Simulation summary

| compound | space group | case | functional | remark | defect formation energy [eV] |
|---|---|---|---|---|---|
| Pb7SSe5Te | Cm | neutral Se vacancy (site 2 of 5), 42-atom cell, from the pure elements | r2SCAN meta-GGA | - | 2.56 |
| ordered Sn0.25Ge0.75Se2 | C2, #5 | neutral vacancy on the Ge sublattice (V_{Ge}) (site 2 of 2), 36-atom cell, from the pure elements | r2SCAN meta-GGA | - | 2.56 |
| Bi2Sb4S2Te7 | P3m1, #156 | neutral vacancy on the Sb sublattice (V_{Sb}) (site 3 of 4), 45-atom cell, from the pure elements | r²SCAN+D3(BJ) | - | 1.24 |
| Ba3Y2MoO9 | P-3m1 | neutral O vacancy (6-fold site), 30-atom cell, from the pure elements | HSE06 hybrid DFT | doubtful: it includes the strain energy of another functional's geometry | 5.09 |